Simulation summary

1. spinel cobalt ferrite: PBEsol average DOS within approximately ±0.4 eV of the Fermi level 0.876 states/eV per atom, spin polarization near the Fermi level -17.54 %, highest spin magnetic moment among all atomic sites 2.915 μB
2. cubic Al₃Te₄ in Fd3̄m, #227: r2SCAN average DOS within approximately ±0.4 eV of the Fermi level 0.262 states/eV per atom
3. HfZr2NbO8 in Pmm2: r2SCAN average DOS within approximately ±0.4 eV of the Fermi level 0.255 states/eV per atom
4. monoclinic HfWTi₂O₈ in Pm, #6, (001)-plane biaxial strain: +0.5%: vdW-DF-C09 (remark: doubtful) average DOS within approximately ±0.4 eV of the Fermi level 0.415 states/eV per atom
5. hexagonal HfMo₅N₆ in P6̄m2, #187: LDA (VWN) average DOS within approximately ±0.4 eV of the Fermi level 0.619 states/eV per atom
6. hexagonal ordered V₅Sn₁.₅Si₁.₅ in P6̄2m, #189, (101̄0)-plane biaxial strain: -1.2%: PBEsol average DOS within approximately ±0.4 eV of the Fermi level 0.846 states/eV per atom, total energy per atom referenced to zero strain 3.892 meV per atom, average in-plane stress (tensile positive) -3.418 GPa
7. Pd6Ge2Si in P-62m, P-62m order with 42% unlike pairs: PBE average DOS within approximately ±0.4 eV of the Fermi level 0.234 states/eV per atom, energy relative to the P6̄2m ordering with 50% unlike pairs 30.65 meV per atom
8. monoclinic Co₁₀Pt₅Ni in Pm, #6: RPBE average DOS within approximately ±0.4 eV of the Fermi level 0.927 states/eV per atom, spin polarization near the Fermi level -59.43 %, highest spin magnetic moment among all atomic sites 1.827 μB
9. RbOs₂O₆ β-pyrochlore: LDA average DOS within approximately ±0.4 eV of the Fermi level 0.599 states/eV per atom
10. HfWGeSiO8 in P-1: LDA (remark: doubtful) average DOS within approximately ±0.4 eV of the Fermi level 0.223 states/eV per atom
11. trigonal Hf₅NbC₃N₃ in P3m1, #156, keeping the Ti₅NbC₃N₃ lattice: r2SCAN average DOS within approximately ±0.4 eV of the Fermi level 0.206 states/eV per atom
12. MnTe2 in Pa-3: PBE average DOS within approximately ±0.4 eV of the Fermi level 0.721 states/eV per atom, spin polarization near the Fermi level -22.42 %, highest spin magnetic moment among all atomic sites 3.294 μB [experiment: ordered moment = 5 μB (cubic, for Mn, 4.2 K)]
13. TaBi2VO10 in Amm2: PBEsol (remark: doubtful) average DOS within approximately ±0.4 eV of the Fermi level 0.134 states/eV per atom
14. monoclinic Nb₃MoSi₈ in P2/m, #10, keeping the W₃MoSi₈ lattice: optB86b-vdW average DOS within approximately ±0.4 eV of the Fermi level 0.291 states/eV per atom
15. orthorhombic Cu₂NiO₄ in Imma, #74, (001)-plane biaxial strain: -1.5%: RPBE average DOS within approximately ±0.4 eV of the Fermi level 0.621 states/eV per atom
16. orthorhombic Ti₆Co₃Al₇ in Pmm2, #25: r2SCAN average DOS within approximately ±0.4 eV of the Fermi level 0.681 states/eV per atom, spin polarization near the Fermi level -2.66 %, highest spin magnetic moment among all atomic sites 1.636 μB